First-principles data

HSE06 on r2SCAN+rVV10 geometries predicts that P42/nmc-phase Hf0.5Zr0.5O2 whose cation sites are 6.25% Ca and whose O sites are 3.12% vacant, the vacancies compensating the dopant (stress-free, one quasi-random Hf15Zr15Ca2O62 cell) (remark: not checked against measurements; the tetragonal cell is distorted, and is tetragonal only on average) has a HOMO offset relative to the polar orthorhombic Pca2_1 phase, with levels aligned at the anions of -0.02 eV and an E_CBM − E_CBM(polar Pca21 phase), aligned at the anions of 0.49 eV.
HSE06 on r2SCAN+rVV10 geometries gives tetragonal (P42/nmc) ZrO2 with Mn on 6.25% of the cation sites and compensating vacancies on 3.12% of the O sites (stress-free, one quasi-random Zr30Mn2O62 cell) (remark: not checked against measurements) a HOMO offset relative to the polar orthorhombic Pca2_1 phase, with levels aligned at the anions of 0.00 eV and an E_CBM − E_CBM(polar Pca21 phase), aligned at the anions of 0.48 eV.
HSE06 on r2SCAN+rVV10 geometries gives P42/nmc-phase HfO2 whose cation sites are 12.5% Sm and whose O sites are 3.12% vacant, the vacancies compensating the dopant (stress-free, one quasi-random Hf28Sm4O62 cell) (remark: not checked against measurements; the tetragonal cell is distorted, and is tetragonal only on average; nearer to cubic than to tetragonal; 4f levels left out) a HOMO offset relative to the polar orthorhombic Pca2_1 phase, with levels aligned at the anions of -0.02 eV and an E_CBM − E_CBM(polar Pca21 phase), aligned at the anions of 0.59 eV.
HSE06 on r2SCAN+rVV10 geometries gives vacancy-compensated Nd-doped ZrO2 in the antipolar Pbca structure, 6.25% Nd on cation sites, 1.56% V_O on O sites (stress-free, one quasi-random Zr30Nd2O63 cell) (remark: not checked against measurements; 4f levels left out) a HOMO offset relative to the polar orthorhombic Pca2_1 phase, with levels aligned at the anions of -0.08 eV and an E_CBM − E_CBM(polar Pca21 phase), aligned at the anions of 0.04 eV.
HSE06 on r2SCAN+rVV10 geometries gives monoclinic (P21/c) Hf0.25Zr0.75O2 with Ce on 3.12% of the cation sites (stress-free, one quasi-random Zr24Hf7CeO64 cell) (remark: not checked against measurements) a HOMO offset relative to the polar orthorhombic Pca2_1 phase, with levels aligned at the anions of 0.00 eV and an E_CBM − E_CBM(polar Pca21 phase), aligned at the anions of 0.06 eV.
HSE06 on r2SCAN+rVV10 geometries predicts that non-polar orthorhombic (Pbcn) HfO2 with Al on 6.25% of the cation sites, Sc on 6.25% of the cation sites and compensating vacancies on 3.12% of the O sites (stress-free, one quasi-random Hf28Al2Sc2O62 cell) (remark: not checked against measurements) has a HOMO offset relative to the polar orthorhombic Pca2_1 phase, with levels aligned at the anions of -0.41 eV and an E_CBM − E_CBM(polar Pca21 phase), aligned at the anions of -0.40 eV.
HSE06 on r2SCAN+rVV10 geometries gives Hf0.5Zr0.5O2 in the tetragonal P42/nmc structure with Al replacing 12.5% of the cations and F replacing 6.25% of the anions (stress-free, one quasi-random Hf14Zr14Al4O60F4 cell) (remark: not checked against measurements; a more distorted form of the stress-free polar phase is lower; the tetragonal cell is distorted, and is tetragonal only on average) a HOMO offset relative to the polar orthorhombic Pca2_1 phase, with levels aligned at the anions of -0.03 eV and an E_CBM − E_CBM(polar Pca21 phase), aligned at the anions of 0.05 eV.
HSE06 on r2SCAN+rVV10 geometries gives P21/c-phase ZrO2 with an uncompensated oxygen-vacancy concentration of 1.56% of oxygen sites (stress-free, Zr32O63 cell) (remark: not checked against measurements) a HOMO offset relative to the polar orthorhombic Pca2_1 phase, with levels aligned at the anions of -0.06 eV and an E_CBM − E_CBM(polar Pca21 phase), aligned at the anions of -0.19 eV.
HSE06 on r2SCAN+rVV10 geometries gives monoclinic (P21/c) Hf0.5Zr0.5O2 with Mn on 3.12% of the cation sites and compensating vacancies on 1.56% of the O sites (stress-free, one quasi-random Zr16Hf15MnO63 cell) (remark: not checked against measurements) a HOMO offset relative to the polar orthorhombic Pca2_1 phase, with levels aligned at the anions of -0.05 eV and an E_CBM − E_CBM(polar Pca21 phase), aligned at the anions of 0.19 eV.
HSE06 on r2SCAN+rVV10 geometries predicts that vacancy-compensated Sc-doped Hf0.5Zr0.5O2 in the antipolar Pbca structure, 18.8% Sc on cation sites, 4.69% V_O on O sites (stress-free, one quasi-random Hf13Zr13Sc6O61 cell) (remark: not checked against measurements; the polar phase is strongly distorted; a more distorted form of the stress-free polar phase is lower) has a HOMO offset relative to the polar orthorhombic Pca2_1 phase, with levels aligned at the anions of -0.03 eV and an E_CBM − E_CBM(polar Pca21 phase), aligned at the anions of 0.10 eV.
HSE06 on r2SCAN+rVV10 geometries predicts that orthorhombic antipolar HfO2 (space group No. 61, Pbca) containing lutetium on 6.25% and tantalum on 6.25% of its cation sites (stress-free, one quasi-random Hf28Lu2Ta2O64 cell) (remark: not checked against measurements) has a HOMO offset relative to the polar orthorhombic Pca2_1 phase, with levels aligned at the anions of -0.12 eV and an E_CBM − E_CBM(polar Pca21 phase), aligned at the anions of -0.10 eV.
HSE06 on r2SCAN+rVV10 geometries gives t-HfO2 (space group P42/nmc) with 6.25% Al on cation sites, 1.56% compensating V_O and 1.56% uncompensated V_O, each per O site (stress-free, one quasi-random Hf30Al2O62 cell) (remark: not checked against measurements; the tetragonal cell is distorted, and is tetragonal only on average) a HOMO offset relative to the polar orthorhombic Pca2_1 phase, with levels aligned at the anions of 0.25 eV and an E_CBM − E_CBM(polar Pca21 phase), aligned at the anions of 0.39 eV.
HSE06 on r2SCAN+rVV10 geometries gives orthorhombic antipolar ZrO2 (space group No. 61, Pbca) containing scandium on 6.25% and niobium on 6.25% of its cation sites (stress-free, one quasi-random Zr28Sc2Nb2O64 cell) (remark: not checked against measurements) a HOMO offset relative to the polar orthorhombic Pca2_1 phase, with levels aligned at the anions of -0.13 eV and an E_CBM − E_CBM(polar Pca21 phase), aligned at the anions of -0.11 eV.
HSE06 on r2SCAN+rVV10 geometries predicts that antipolar Pbca HfO2 co-doped with 6.25% Y and 3.12% Si on the cation sublattice and charge-compensated by 1.56% vacancies on the O sublattice (stress-free, one quasi-random Hf29Y2SiO63 cell) (remark: not checked against measurements) has a HOMO offset relative to the polar orthorhombic Pca2_1 phase, with levels aligned at the anions of -0.11 eV and an E_CBM − E_CBM(polar Pca21 phase), aligned at the anions of 0.16 eV.
HSE06 on r2SCAN+rVV10 geometries gives P42/nmc-phase HfO2 whose cation sites are 12.5% Sc and whose O sites are 3.12% vacant, the vacancies compensating the dopant (stress-free, one quasi-random Hf28Sc4O62 cell) (remark: not checked against measurements; the tetragonal cell is distorted, and is tetragonal only on average) a HOMO offset relative to the polar orthorhombic Pca2_1 phase, with levels aligned at the anions of -0.03 eV and an E_CBM − E_CBM(polar Pca21 phase), aligned at the anions of 0.55 eV.
HSE06 on r2SCAN+rVV10 geometries predicts that monoclinic (P21/c) Hf0.5Zr0.5O2 with Ca on 3.12% of the cation sites and compensating vacancies on 1.56% of the O sites (stress-free, one quasi-random Zr16Hf15CaO63 cell) (remark: not checked against measurements) has a HOMO offset relative to the polar orthorhombic Pca2_1 phase, with levels aligned at the anions of 0.02 eV and an E_CBM − E_CBM(polar Pca21 phase), aligned at the anions of 0.23 eV.
HSE06 on r2SCAN+rVV10 geometries gives tetragonal (P42/nmc) ZrO2 with Y on 12.5% of the cation sites and compensating vacancies on 3.12% of the O sites, with the dopants filling adjacent cation planes in turn, normal to the polar phase's c axis (stress-free, Zr28Y4O62 cell) (remark: not checked against measurements; the polar phase is strongly distorted) a HOMO offset relative to the polar orthorhombic Pca2_1 phase, with levels aligned at the anions of -0.18 eV and an E_CBM − E_CBM(polar Pca21 phase), aligned at the anions of 0.22 eV.
HSE06 on r2SCAN+rVV10 geometries predicts that vacancy-compensated Sr-doped ZrO2 in the antipolar Pbca structure, 6.25% Sr on cation sites, 3.12% V_O on O sites (stress-free, one quasi-random Zr30Sr2O62 cell) (remark: not checked against measurements) has a HOMO offset relative to the polar orthorhombic Pca2_1 phase, with levels aligned at the anions of -0.03 eV and an E_CBM − E_CBM(polar Pca21 phase), aligned at the anions of 0.20 eV.
HSE06 on r2SCAN+rVV10 geometries predicts that orthorhombic antipolar Hf0.5Zr0.5O2 (space group No. 61, Pbca) containing yttrium on 12.5% and niobium on 12.5% of its cation sites (stress-free, one quasi-random Hf12Zr12Y4Nb4O64 cell) (remark: not checked against measurements) has a HOMO offset relative to the polar orthorhombic Pca2_1 phase, with levels aligned at the anions of -0.06 eV and an E_CBM − E_CBM(polar Pca21 phase), aligned at the anions of -0.15 eV.
HSE06 on r2SCAN+rVV10 geometries gives antipolar Pbca ZrO2 co-doped with 3.12% La on the cation sublattice and 1.56% F on the anion sublattice (stress-free, one quasi-random Zr31LaO63F cell) (remark: not checked against measurements) a HOMO offset relative to the polar orthorhombic Pca2_1 phase, with levels aligned at the anions of -0.06 eV and an E_CBM − E_CBM(polar Pca21 phase), aligned at the anions of -0.19 eV.
HSE06 on r2SCAN+rVV10 geometries predicts that tetragonal (P42/nmc) HfO2 with N on 6.25% of the anion sites and compensating vacancies on 3.12% of the O sites (stress-free, Hf32O58N4 cell) (remark: not checked against measurements; the tetragonal cell is distorted, and is tetragonal only on average) has a HOMO offset relative to the polar orthorhombic Pca2_1 phase, with levels aligned at the anions of -0.08 eV and an E_CBM − E_CBM(polar Pca21 phase), aligned at the anions of 0.37 eV.
HSE06 on r2SCAN+rVV10 geometries predicts that P21/c HfO2 co-doped with 12.5% Y on the cation sublattice and 6.25% F on the anion sublattice (stress-free, one quasi-random Hf28Y4O60F4 cell) (remark: not checked against measurements) has a HOMO offset relative to the polar orthorhombic Pca2_1 phase, with levels aligned at the anions of 0.01 eV and an E_CBM − E_CBM(polar Pca21 phase), aligned at the anions of -0.23 eV.
HSE06 on r2SCAN+rVV10 geometries gives orthorhombic antipolar ZrO2 (space group No. 61, Pbca) containing lanthanum on 12.5% and tantalum on 12.5% of its cation sites (stress-free, one quasi-random Zr24La4Ta4O64 cell) (remark: not checked against measurements; the polar phase is strongly distorted) a HOMO offset relative to the polar orthorhombic Pca2_1 phase, with levels aligned at the anions of 0.15 eV and an E_CBM − E_CBM(polar Pca21 phase), aligned at the anions of -0.30 eV.
HSE06 on r2SCAN+rVV10 geometries gives Gd/F co-doped o-Hf0.5Zr0.5O2 (nonpolar Pbcn, Gd on 6.25% of cation sites, F on 3.12% of anion sites) (stress-free, one quasi-random Hf15Zr15Gd2O62F2 cell) (remark: not checked against measurements; 4f levels left out) a HOMO offset relative to the polar orthorhombic Pca2_1 phase, with levels aligned at the anions of -0.34 eV and an E_CBM − E_CBM(polar Pca21 phase), aligned at the anions of 0.21 eV.
HSE06 on r2SCAN+rVV10 geometries gives Y,Sc-codoped t-Hf0.5Zr0.5O2 (P42/nmc) with 6.25% Y and 6.25% Sc on the cation sublattice and 3.12% of O sites vacant for charge compensation (stress-free, one quasi-random Hf14Zr14Y2Sc2O62 cell) (remark: not checked against measurements; the polar phase is strongly distorted) a HOMO offset relative to the polar orthorhombic Pca2_1 phase, with levels aligned at the anions of -0.05 eV and an E_CBM − E_CBM(polar Pca21 phase), aligned at the anions of 0.17 eV.
HSE06 on r2SCAN+rVV10 geometries gives monoclinic P21/c Hf0.5Zr0.5O2 with 18.8% cation-site Gd doping and 4.69% of O sites vacant for charge compensation (stress-free, one quasi-random Hf13Zr13Gd6O61 cell) (remark: not checked against measurements; the polar phase is strongly distorted; a more distorted form of the stress-free polar phase is lower; 4f levels left out) a HOMO offset relative to the polar orthorhombic Pca2_1 phase, with levels aligned at the anions of -0.06 eV and an E_CBM − E_CBM(polar Pca21 phase), aligned at the anions of -0.09 eV.
HSE06 on r2SCAN+rVV10 geometries gives P42/nmc tetragonal HfO2 containing 3.12% indium and 3.12% tantalum on the metal sites (stress-free, one quasi-random Hf30InTaO64 cell) (remark: not checked against measurements) a HOMO offset relative to the polar orthorhombic Pca2_1 phase, with levels aligned at the anions of -0.12 eV and an E_CBM − E_CBM(polar Pca21 phase), aligned at the anions of 0.18 eV.
HSE06 on r2SCAN+rVV10 geometries predicts that antipolar Pbca ZrO2 co-doped with 12.5% Y and 6.25% Si on the cation sublattice and charge-compensated by 3.12% vacancies on the O sublattice (stress-free, one quasi-random Zr26Y4Si2O62 cell) (remark: not checked against measurements) has a HOMO offset relative to the polar orthorhombic Pca2_1 phase, with levels aligned at the anions of -0.08 eV and an E_CBM − E_CBM(polar Pca21 phase), aligned at the anions of -0.15 eV.
HSE06 on r2SCAN+rVV10 geometries predicts that monoclinic P21/c HfO2 with 12.5% cation-site Lu doping and 3.12% of O sites vacant for charge compensation (stress-free, one quasi-random Hf28Lu4O62 cell) (remark: not checked against measurements) has a HOMO offset relative to the polar orthorhombic Pca2_1 phase, with levels aligned at the anions of -0.03 eV and an E_CBM − E_CBM(polar Pca21 phase), aligned at the anions of -0.21 eV.
HSE06 on r2SCAN+rVV10 geometries predicts that P42/nmc-phase Hf0.5Zr0.5O2 whose cation sites are 18.8% Ga and whose O sites are 4.69% vacant, the vacancies compensating the dopant (stress-free, one quasi-random Hf13Zr13Ga6O61 cell) (remark: not checked against measurements; the tetragonal cell is distorted, and is tetragonal only on average) has a HOMO offset relative to the polar orthorhombic Pca2_1 phase, with levels aligned at the anions of -0.05 eV and an E_CBM − E_CBM(polar Pca21 phase), aligned at the anions of 0.08 eV.
HSE06 on r2SCAN+rVV10 geometries predicts that monoclinic P21/c HfO2 with 6.25% cation-site Nd doping and 1.56% of O sites vacant for charge compensation (stress-free, one quasi-random Hf30Nd2O63 cell) (remark: not checked against measurements; 4f levels left out) has a HOMO offset relative to the polar orthorhombic Pca2_1 phase, with levels aligned at the anions of 0.00 eV and an E_CBM − E_CBM(polar Pca21 phase), aligned at the anions of 0.12 eV.
HSE06 on r2SCAN+rVV10 geometries predicts that P42/nmc-phase Hf0.5Zr0.5O2 whose cation sites are 6.25% Yb and whose O sites are 1.56% vacant, the vacancies compensating the dopant (stress-free, one quasi-random Hf15Zr15Yb2O63 cell) (remark: not checked against measurements; 4f levels left out) has a HOMO offset relative to the polar orthorhombic Pca2_1 phase, with levels aligned at the anions of -0.10 eV and an E_CBM − E_CBM(polar Pca21 phase), aligned at the anions of 0.77 eV.